Within PET-OMAD-S (machine-learned potential), hexagonal Al4AsPS3 in P-6m2 (remark: doubtful: the cell and its end members may not have kept one structure) is found to have a formation energy referenced to the P-6m2 phases of Al4P2S3 and Al4As2S3 of 20.23 meV/atom.